Simulation summary

crystal & space group & system & theory & remark & result \\
\hline
non-crystalline In-Zn oxide of metal composition In:Zn = 2:1 & - & H that isn't a hydroxyl's at interstitial H (charge 0; with a neutral H atom or a hole on O) & r2SCAN meta-GGA & a learned potential made the glass; such forms are almost never the stable ones; most sites ionize in HSE06 & mean value of the isotropic ¹H hyperfine parameter over 4 sites 835 MHz; minimum isotropic ¹H hyperfine coupling constant over 4 sites 759 MHz; max. a$_{iso}$(¹H) over 4 sites 957 MHz; 1σ(A$_{iso}$) for ¹H over 4 sites 85 MHz \\
wz-Al$_{0.67}$Sc$_{0.33}$N with a cation-site La concentration of 8.33% & - & (0001) film, ε$_{xx}$ = ε$_{yy}$ = 0%, single SQS cell (Al$_{28}$Sc$_{16}$La$_4$N$_{48}$) & r2SCAN meta-GGA & not checked against measurements & ε$_{11}$^S (static, ⊥ c) 11.30; ε$_{33}$^S (static) 15.14 \\
alpha-quartz SiO$_2$ & P3$_2$21, No. 154 & interstitial Fe (Fe$_{i}$) diffusion, path: the lowest for long-range travel along one line, charge +2 & r2SCAN meta-GGA & the supercell may bias an open shell's anisotropy; not checked against measurements & minimum eigenvalue of ΔP$_{ij}$ = P$_{ij}$(saddle) − ⟨P$_{ij}$(ground state)⟩, averaged over orientations, P being the elastic dipole tensor (positive for expansion) -2.2 eV; intermediate principal value of the saddle-point elastic dipole tensor relative to the orientation-averaged ground state (positive = expansive) 0.9 eV; largest eigenvalue of ΔP$_{ij}$ = P$_{ij}$(saddle) − ⟨P$_{ij}$(ground state)⟩ averaged over orientations (positive for lattice expansion) 1.9 eV \\
CH$_2$CH$_2$CH$_2$C adsorbed on the Ir(111) surface & - & - & rev-vdW-DF2 & - & net charge of the adsorbed species by Bader analysis -0.31 e; Δφ on adsorption at 1.03 nm² per adsorbate -0.70 eV; highest harmonic vibrational frequency of the adsorbate 2982 cm^-1 \\
a stack of MoSe2, WSe2 and MoSe2 (bottom to top) in AbA BcB CbC stacking & - & sites lettered from the bottom, anions in capitals, strained to a common lattice & DFT-LDA & not checked against measurements & lattice constant 3.247 angstrom; potential step ΔV (upper minus lower vacuum) -66.8 mV; out-of-plane dipole moment per unit area P_2D (positive upward) -0.591 pC/m \\
bixbyite In2O3 & Ia-3 & Fe on In's site, charge 0, spin 5/2, on the In site with 6 O at a mean 2.19 Å, about C2 symmetry, nucleus: In with 6 O at 2.12 to 2.24 Å, 3.35 Å from the atom with the most spin, mean of 2 alike & HSE06 hybrid DFT & the sign means little, as η is near 1 & ¹¹⁵In nuclear quadrupole coupling constant -104 MHz; electric field gradient asymmetry parameter 0.90 \\
Ru & P6$_3$/mmc, No. 194 & interstitial F atom at a coherent twin interface on the (10-12) plane & r2SCAN meta-GGA & not checked against measurements & segregation energy for the most stable site in the planar fault, with negative values meaning binding -1.962 eV \\
single gas-phase pair of neutral Kr and I atoms & - & lowest potential curve found, separated-atom asymptote set to zero & scalar-relativistic LDA & not checked against measurements & interatomic potential energy U(r) at r = 3.5 Å -0.143 eV \\
CaF2(111) & - & reaction Ca* + 2 F* + 2 Hacac(g) → Ca vacancy + Ca(acac)2(g) + 2 HF(g) at a top Ca atom (originally bonded to 7 F), 1.52 nm² cell & r2SCAN+rVV10 & this method missed its lab check on which materials etch & net reaction energy per atom removed 5.39 eV \\
gas-phase dissociative ionization e⁻ + AlMe2(NH2) → AlMe(NH2)⁺ + CH3 + 2 e⁻ & - & - & PBE0-D3(BJ)//ωB97X-D3(BJ) & not checked against measurements & thermochemical threshold at 0 K 9.89 eV \\
B–O bond-breaking reaction between the borosilicate glass model cluster [B(OH)F$_2$-OSiH$_3$]⁻ and HF$_2$⁻ in aqueous medium & - & dissociative route in 1 M etchant with 3 extra explicit solvent waters & LC-ωPBE-D3(BJ)/SMD//B3LYP-D4 & this method missed its lab check; no saddle was found, so a constrained structure stands in for it; continuum solvation is poor at so high a charge & Gibbs free energy change ΔG on going from the separated reactants to the second TS (B–F bond formation) at 25 °C 92.3 kJ mol⁻¹ \\
initially bare Mo(100), after adsorbing 10.1 S per nm² & - & 0.79 nm² cell & r2SCAN+rVV10 & r2SCAN+rVV10's magnetism here may be an artefact & initial mean Bader charge of surface Mo later bonded to 4 added S -0.10 e; mean Bader charge of surface Mo bonded to 4 added S, after modification 0.70 e; mean d(Mo–Mo) of intact back bonds, pre-modification, surface Mo receiving 4 added S 2.713 angstrom; mean interatomic distance along intact Mo–Mo back bonds in the modified surface, for surface Mo binding 4 added S 2.923 angstrom \\